4H-SiC(0001) surface with each topmost Si atom terminated by one H atom, etch step (*C)3Si• + CH3Cl(g) → (*C)3SiCl + CH3(g) (the dangling bond taking Cl from CH3Cl), 0.98 nm² cell | r²SCAN+rVV10 (remark: on the hexagonally stacked one of this polytype's two terraces) | Si-Cl distance at the transition state (a bond that the reaction forms): 2.63 Å | Cl-C distance at the transition state (a bond that the reaction breaks): 1.91 Å